First-principles data

DFT (PBE) predicts that Ba2TiSnO6 (#123) (+3% biaxial strain in the (001) plane) has an average in-plane stress (tensile positive) of 7.383 GPa.
DFT (r2SCAN) predicts that h-BN (#194) (+2.4% biaxial strain in the (0001) plane) (remark: doubtful) has a directionally averaged hole effective mass (harmonic mean) of 1.011 m0.
PET-OMat-S (machine-learned potential) predicts that ordered CdS0.25Se0.5Te0.25 (#156) (-1.5% biaxial strain in the (0001) plane) has an E(ε) − E(0) of 3.243 meV atom⁻¹ and an average in-plane stress (tensile positive) of -1.162 GPa.
DFT (PBEsol) gives LiNbO3-type MnSnO3 (-4.5% biaxial strain in the (0001) plane, other dimensions held) (remark: doubtful) a D(E) averaged from about 0.2 eV below to about 0.2 eV above EF of 0.088 states/eV per atom.
DFT (r2SCAN) predicts that AlCu (#123) has a D(E) averaged from about 0.2 eV below to about 0.2 eV above EF of 0.274 states/eV per atom and an average Fermi velocity of 9.227 10⁵ m/s.
MACE-MPA-0 (machine-learned potential) gives MgCr4Se8 (R3m) (remark: doubtful) a formation enthalpy of -0.6 eV/atom.
HSE06@PBE gives MgZnSe2 (P3m1) a computed band gap of 2.7 eV.
DFT (PBE) predicts that hexagonal alpha-Al2S3 (-1% biaxial strain in the (0001) plane) has a mean atomic volume of 22 A^3/atom.
DFT (PBEsol) gives ordered Ge0.25Si0.75 (#187) (-0.75% biaxial strain in the (11-20) plane) a lowest zone-center optical phonon frequency (negative if imaginary) of 62.60 cm-1.
PET-MAD-S 1.6 (machine-learned potential) predicts that ordered Cd0.5Hg0.5S (#123) has a shear modulus (VRH average) of 27.25 GPa, a polycrystalline Young's modulus (Hill) of 72.87 GPa, an elastic tensor component C11 of 112.7 GPa, an elastic tensor component C12 of 51.98 GPa, an elastic tensor component C13 of 58.02 GPa and an elastic tensor component C33 of 108.9 GPa.
DFT (r2SCAN) predicts that SrCuSb (#194) (-1% uniaxial strain along [0001]) has an E(ε) − E(0) of 0.556 meV atom⁻¹ and a uniaxial normal stress (compression negative) of -0.660 GPa.
hybrid DFT (HSE06) predicts that ordered BaZr0.5Ti0.5O3 (#225) (+1% uniaxial strain along [001]) has a computed minimum direct band gap of 3.818 eV.
PET-OMAD-S+D3(BJ) (machine-learned potential) predicts that BaCdF2Cl2 (R-3m) (on the lattice of BaHgF2Cl2) has a lowest zone-center optical phonon frequency (negative if imaginary) of -141.8 cm-1.
DFT (PBEsol) predicts that Cs2AgTaS4 (#70) (+1.5% uniaxial strain along [100]) has a directionally averaged hole effective mass (harmonic mean) of 1.599 m0, an E(ε) − E(0) of 1.227 meV atom⁻¹ and a uniaxial normal stress (compression negative) of 0.854 GPa.
PET-MAD-S 1.6 (machine-learned potential) gives SnSi5C3Ge3 (#156) a mean atomic volume of 15 A^3/atom.
PW91 predicts that ordered GaP0.25As0.75 (#7) (+1% biaxial strain in the (010) plane) (remark: doubtful: the gap is so narrow that the bands may be inverted) has an effective mass of electrons of 0.02 m0. When GaP0.25As0.75 (alloy, F-43m) is measured, the electron mass is 0.15 m_e (5.7e+18 carriers per cm³, 300 K, n-type, reflectivity and Faraday rotation).
DFT-LDA predicts that SnSi2CGe2 (#156) (remark: doubtful: it includes the strain energy of another functional's geometry) has a formation enthalpy of 0.5 eV/atom.
PBE+D3(BJ) predicts that HfTiS4 (P-3m1) (-1.2% uniaxial strain along [0001]) has a mean atomic volume of 20 A^3/atom.
DFT (PBEsol) predicts that Sr2SnTiO6 (#123) has a formation enthalpy of -2.7 eV/atom.
AM05 gives ordered Ta0.5Nb0.5C (#187) (+0.75% biaxial strain in the (10-10) plane) (remark: doubtful: it includes the strain energy of another functional's geometry) an E(ε) − E(0) of 1.418 meV atom⁻¹.
DFT (r2SCAN) predicts that ordered PtSe1.25Te0.75 (#156) (remark: doubtful: it includes the strain energy of another functional's geometry) has a formation enthalpy of -0.4 eV/atom.
optB88-vdW predicts that ordered HgS0.5Te0.5 (#160) (-0.75% uniaxial strain along [11-20]) has a mean atomic volume of 32 A^3/atom.
DFT (PBEsol) gives HgZnSnS4 (#82) (-3% uniaxial strain along [110]) a mean atomic volume of 23 A^3/atom.
DFT (PBE) gives LaCu2InO4 (#12) (+1% biaxial strain in the (001) plane) a lattice constant a of 11.81 Å, a lattice constant b of 3.680 Å, a c lattice constant of 6.202 Å, a density of 5.593 g/cm3, an average nearest-neighbor distance of 1.951 Å and a shortest In–X distance (X in the first shell) of 2.193 Å.